First-principles data

RuCl(CO)2(a) → Ru(CO)2(a) + Cl(a) on the Ru(0001) facet; harmonic transition-state theory on r2SCAN+rVV10//rev-vdW-DF2 (remark: the same calculation in rev-vdW-DF2 missed its lab check on barriers; a ligand is bound by another atom than usual); log10 of the backward rate constant in site⁻¹ s⁻¹ at 300 °C and unit coverages 7.4